Hf2Cu2GeSiBi2 (P-4m2) by DFT (r2SCAN) → lattice constant a 3.840 Å, cell length c 10.53 Å, calculated density 10.73 g/cm3, mean nearest-neighbor separation 2.747 Å, average distance between Bi and its 8 nearest neighbours 2.866 Å